DFT results

a Σ = 17 [001] symmetrical tilt boundary on the (410) plane of b.c.c. Nb was studied in r2SCAN meta-GGA (remark: not checked against measurements; the work of separation may be too high; may not be converged; may depend on the cell's size), where its W_sep equals 3.78 J/m2. A Cr-for-Si substitution (CrSi) in sinoite (disilicon dinitride oxide) was studied in r2SCAN meta-GGA, where its local magnetic moment on the Cr atom in charge state -4, within its PAW sphere equals 3.08 μ_B. In,Nb-codoped polar orthorhombic ZrO₂ (Pca2₁) with 6.25% In and 6.25% Nb on the cation sites (stress-free, one quasi-random Zr28In2Nb2O64 cell, uniform polarization reversal through the tetragonal structure) was studied in r2SCAN+rVV10, where its mean anion displacement relative to the cations equals 0.572 Å and its mean effective charge of an anion over its switching displacement equals -1.98 e. Within ωB97M-V//ωB97X-D3(BJ), the gas-phase dissociation GaMe2Et⁻ → GaMeEt + CH3⁻ (remark: not checked against measurements; the ion is at best metastable) is found to have a dissociation energy (T = 0 K) of 2.99 eV. Within ωB97M-V/C-PCM//B3LYP-D4, the aqueous cleavage of the P-O bond of [PH(O)2-OCH2CH3]⁻ by acid hydrolysis with H3O⁺ (3 further explicit waters, etchant at 1 mol/L, direct path with no adduct) (remark: this method missed its lab check) is found to have a ΔG_RC relative to isolated reactants (T = 25 °C) of -14.6 kJ mol⁻¹, a G(TS) − G(separated reactants) at 25 °C for forming P-O, breaking P-O and transferring 2 H of 85.6 kJ mol⁻¹ and a ΔG_PC relative to isolated reactants (T = 25 °C) of -40.9 kJ mol⁻¹. Within ωB97M-V//ωB97X-D3(BJ), the gas-phase EI fragmentation pathway CoClBr₂ + e⁻ → CoClBr + Br⁺ + 2e⁻ (remark: not checked against measurements) is found to have a reaction threshold energy from thermochemistry at 0 K of 12.71 eV. [Cu(C₂H₇NO)(OH)(H₂O)₂]⁺ dissolved in water (square pyramidal, doublet, ligand bound by 1 alcohol OH and 1 amine N, protonated at coordinated alcohol O; ligand, in any protonation state: ethanolamine) was studied in ωB97M-V/SMD//B3LYP-D4 with 12 explicit outer waters, where its combined IAO charge of all outer-sphere H2O molecules equals 0.10 e. An O atom (bonded to 1 In, 1 Ga and 1 Zn; 3.44 Å from the defect) at interstitial H (charge -1; as H on metal; nearest metals In at 1.8 Å, Ga at 3.0 Å, Ga at 3.0 Å, In at 3.0 Å and Zn at 3.1 Å) in InGaZnO₄ (amorphous, low density, 4.75 g/cm³) was studied in r2SCAN meta-GGA (remark: such values missed their lab check; a learned potential made the glass; usually not the lowest form at this charge), where its ¹⁷O NMR quadrupolar coupling parameter C_Q equals 5.35 MHz and its quadrupolar asymmetry parameter η_Q equals 0.55.